When the elementary step *CH2NH2 → *CH2NH + *H on the Ni/Si-terminated (010) facet of NiSi in the cell setting with b < a < c is calculated with RPBE//rev-vdW-DF2 (remark: not checked against measurements), the Δ_rE for separately adsorbed species is -0.14 eV.

When Tc on the Zr site in baddeleyite (zirconium dioxide) (N↑ − N↓ equivalent to 1 μB at q = -4 and 0 μB at q = -5) is calculated with HISS (remark: one charge is never the lowest (negative U); the host also self-traps holes; such values missed their lab check), the vertical emission energy for radiative capture of a hole by the defect in charge state -5 is 4.79 eV.